DFT results

[HSE06] diamond cubic Si (space group Fd-3m), S on Si's site, charge +1, spin 1/2, about Td symmetry: spin population summed over all S atoms = 0.04 electrons, spin population summed over all Si atoms = 0.96 electrons